DFT results

[r2SCAN+U shifted to the HSE06 gap] FrMnMo2O8 (space group C2/m): onset of direct absorption at 1 per μm = 4.25 eV, calculated onset above band gap = 1.08 eV, onset of direct absorption at 10 per μm = 4.46 eV, direct absorption at 589 nm = 0.00 per μm, efficiency of an ideal solar cell 0.5 μm thick by direct absorption = 0.1 %
[r2SCAN+rVV10] Al₄CaSe₇ (space group Pmn2₁): volume = 26.8 Å³ per atom